4H-SiC(0001) with bilayer-height steps and H termination away from the reaction site, reaction B(CH3)3(g) → B(CH3)2* + CH3* (dissociative adsorption; B(CH3)2 goes to the C atom and CH3 to the Si atom) at an atom of a step's edge and a top atom bonded to it (bare C and bare Si), surface cell area 2.62 nm²; HSE06-D3(BJ)//r2SCAN+rVV10 (remark: not checked against measurements); adsorption energy before reaction (negative if bound): -0.57 eV; reaction energy (from the separated reactants to the product): -2.66 eV
WF₆ on a (2×1)-O overlayer at threefold hollows on Mo(110), θ_O = 1/2 ML, associative (non-dissociative) adsorption at 0.89 nm⁻²; r2SCAN+rVV10; net Bader charge on the adsorbate: -0.36 e; work function change on adsorption: 0.60 eV
bare α-Al2O3(0001), Cl atom (in Cl3Sn; bonded to Sn, and to Al of the surface; one of 3 alike) of reacted SnCl4 (split into Cl3Sn (on Al and O) and Cl (on Al)), coverage 0.73 per nm²; HSE06 ΔSCF on r2SCAN+rVV10 geometries (remark: not checked against measurements; other products may be lower; less sure, as electrons probably drifted into a level that the hole pulls down); core-level Cl 2p3/2 binding-energy shift (relative to Cl bonded to Sn in gaseous SnCl4): -0.48 eV
amorphous In-Ga-Zn-O (In:Ga:Zn = 1:1:4), H atom (neighbours In at 1.80 Å (which has 4 O), Zn at 1.95 Å (4 O); nearest O at 2.60 and 2.67 Å) at an O vacancy holding one H (charge +1; as H on metal; the missing O was bonded to 1 In, 1 Ga and 1 Zn; nearest metals In at 1.8 Å, Zn at 2.5 Å, Ga at 2.6 Å, In at 3.2 Å and Zn at 3.4 Å); r²SCAN (remark: such values missed their lab check, which had only other elements; a learned potential made the glass); quadrupole coupling C_Q of ²H: 0.048 MHz; field-gradient asymmetry η: 0.31